Task: estimate the transition-state theory on HSE06-D3(BJ)//r2SCAN+rVV10 result for the reaction O-H* + SiMe3(OMe) → O-SiMe3* + MeOH (SiMe3(OMe) = methoxytrimethylsilane) on amorphous SiO2 with 4.1 OH/nm² (cell footprint 1.45 nm², gas pressure set to 10 Pa) (remark: r2SCAN+rVV10 missed its lab check on sticking probabilities; one patch of a glass that a learned potential made; the slab has a lower form).
Answer: Arrhenius activation energy of the surface reaction starting from the adsorbed state at 250 °C 1.57 eV, log10 of the forward rate constant from the adsorbed state (s⁻¹) at 250 °C -3.6, log10 k_r (reverse reaction, k_r in s⁻¹) at 250 °C -2.2 and log10 of the reactive sticking probability at 250 °C -11.9